{"formula": "tetragonal HfZr2Cu intermetallic", "sg": "#123", "xc": "BEEF-vdW", "density of states within about 0.2 eV of the Fermi level [states/eV per atom]": 0.842, "mean Fermi velocity [10⁵ m/s]": 2.750}
{"formula": "trigonal MgYAlPb2 intermetallic", "sg": "#156", "xc": "hybrid DFT (HSE06)", "density of states within about 0.2 eV of the Fermi level [states/eV per atom]": 0.141, "shear modulus (Hill average) [GPa]": 28.01, "Young's modulus (Hill average) [GPa]": 71.34, "elastic constant C11 [GPa]": 91.04, "elastic constant C12 [GPa]": 38.91, "elastic constant C13 [GPa]": 30.26}
{"formula": "tetragonal Cu3In intermetallic", "sg": "#139", "xc": "optB88-vdW", "density of states within about 0.2 eV of the Fermi level [states/eV per atom]": 0.283, "mean Fermi velocity [10⁵ m/s]": 12.25}
{"formula": "rhombohedral NiAu2In4 intermetallic", "sg": "#166", "xc": "AM05", "density of states within about 0.2 eV of the Fermi level [states/eV per atom]": 0.419}
{"formula": "cubic NbRu2Ge (niobium ruthenium germanide)", "sg": "#225", "case": "constrained to the HfRu2Ge lattice", "xc": "r²SCAN+SOC", "density of states within about 0.2 eV of the Fermi level [states/eV per atom]": 1.479, "mean Fermi velocity [10⁵ m/s]": 1.722}
{"formula": "orthorhombic Zr4N3 (zirconium nitride)", "sg": "#65", "case": "constrained to the Ti4N3 lattice", "xc": "DFT (r2SCAN)", "density of states within about 0.2 eV of the Fermi level [states/eV per atom]": 0.355}
{"formula": "AlSn3Cu2", "sg": "Fmm2", "case": "-2.4% uniaxial strain along [010]", "xc": "revTPSS", "density of states within about 0.2 eV of the Fermi level [states/eV per atom]": 0.359}
{"formula": "tetragonal Zr2FeZn intermetallic", "sg": "#123", "xc": "WC", "density of states within about 0.2 eV of the Fermi level [states/eV per atom]": 0.689, "mean Fermi velocity [10⁵ m/s]": 3.181, "spin polarisation near the Fermi level [%]": 17.25, "largest spin moment on one atom [μB]": 0.843}
{"formula": "Au2HgSnSeTe3", "sg": "Cm", "xc": "DFT (LDA)", "density of states within about 0.2 eV of the Fermi level [states/eV per atom]": 0.168}
{"formula": "orthorhombic Co4ZrTaSi4 (cobalt zirconium tantalum silicide)", "sg": "#65", "case": "under biaxial strain of -0.8% in the (001) plane", "xc": "DFT (r2SCAN)", "density of states within about 0.2 eV of the Fermi level [states/eV per atom]": 0.402, "energy relative to the unstrained cell [meV/atom]": 2.492, "mean in-plane stress, positive in tension [GPa]": -3.899}
{"formula": "Zr2MoSe3Te3", "sg": "P3m1", "xc": "rVV10", "density of states within about 0.2 eV of the Fermi level [states/eV per atom]": 0.360, "shear modulus (Hill average) [GPa]": 23.13, "Young's modulus (Hill average) [GPa]": 56.92, "elastic constant C11 [GPa]": 90.86, "elastic constant C12 [GPa]": 18.68, "elastic constant C13 [GPa]": 16.32}
{"formula": "PdPt2Te3Se3", "sg": "R3", "xc": "DFT (LDA)", "density of states within about 0.2 eV of the Fermi level [states/eV per atom]": 0.406}
{"formula": "trigonal TiMoSeTe3", "sg": "#156", "xc": "r²SCAN+rVV10", "density of states within about 0.2 eV of the Fermi level [states/eV per atom]": 0.223}
{"formula": "tetragonal HfZrCu intermetallic", "sg": "#123", "case": "constrained to the HfTiCu lattice", "xc": "DFT (LDA)", "density of states within about 0.2 eV of the Fermi level [states/eV per atom]": 0.509}
{"formula": "tetragonal Ca4In intermetallic", "sg": "#87", "xc": "TM", "remark": "doubtful", "density of states within about 0.2 eV of the Fermi level [states/eV per atom]": 0.907}
{"formula": "HfTiInN", "sg": "P-3m1", "xc": "mBEEF", "density of states within about 0.2 eV of the Fermi level [states/eV per atom]": 0.398}
{"formula": "tetragonal SrNi2As2 (strontium nickel arsenide)", "sg": "#139", "case": "under biaxial strain of +3% in the (100) plane", "xc": "WC", "density of states within about 0.2 eV of the Fermi level [states/eV per atom]": 0.610}
{"formula": "rhombohedral Nb2Mo3 intermetallic", "sg": "#166", "xc": "DFT (LDA)", "density of states within about 0.2 eV of the Fermi level [states/eV per atom]": 0.580}
{"formula": "V2InN", "sg": "P63/mmc", "xc": "DFT (LDA)", "density of states within about 0.2 eV of the Fermi level [states/eV per atom]": 0.803}
{"formula": "hexagonal ScCo3B2 (scandium cobalt boride)", "sg": "#191", "case": "+2% uniaxial strain parallel to [11-20]", "xc": "WC", "density of states within about 0.2 eV of the Fermi level [states/eV per atom]": 0.521}
{"formula": "orthorhombic Sr3PdAs4 (strontium palladium arsenide)", "sg": "#71", "xc": "r²SCAN+rVV10", "density of states within about 0.2 eV of the Fermi level [states/eV per atom]": 0.235}
{"formula": "rhombohedral Co2NiSn4 intermetallic", "sg": "#166", "xc": "BLYP", "density of states within about 0.2 eV of the Fermi level [states/eV per atom]": 0.741}
{"formula": "cubic TiAl intermetallic", "sg": "#227", "xc": "vdW-DF2", "density of states within about 0.2 eV of the Fermi level [states/eV per atom]": 1.149, "mean Fermi velocity [10⁵ m/s]": 2.751, "spin polarisation near the Fermi level [%]": -22.89, "largest spin moment on one atom [μB]": 0.804}
{"formula": "monoclinic ZrNbSe2Te2", "sg": "#10", "xc": "r²SCAN+D3(BJ)", "density of states within about 0.2 eV of the Fermi level [states/eV per atom]": 0.497}